Zr₂TiMoSi₈ (P2); PBEsol (remark: doubtful: it includes the strain energy of another functional's geometry); ΔHf: -0.6 eV atom⁻¹
ordered CdS₀.₂₅Se₀.₅Te₀.₂₅ (P3m1); LAK (remark: doubtful: it includes the strain energy of another functional's geometry); ΔHf: -0.8 eV atom⁻¹
Sc5NiSb3 (P63/mcm); LDA (remark: doubtful: it includes the strain energy of another functional's geometry); ΔHf: -0.9 eV atom⁻¹
Sr5Fe2WO10 (I4/mmm); PBE+U; ΔHf: -2.4 eV atom⁻¹
La₂Ni₁₇B₃ (R3̄m); PBE; ΔHf: -0.1 eV atom⁻¹
AlBNP (P3m1); PBE; ΔHf: -0.7 eV atom⁻¹
ordered CdGe₀.₅Si₀.₅O₃ (R3); LDA (remark: doubtful: it includes the strain energy of another functional's geometry); ΔHf: -2.1 eV atom⁻¹
ordered Hf₀.₂₅Ti₀.₇₅Si₀.₅Ge₀.₅ (Pm); PBEsol; ΔHf: -0.8 eV atom⁻¹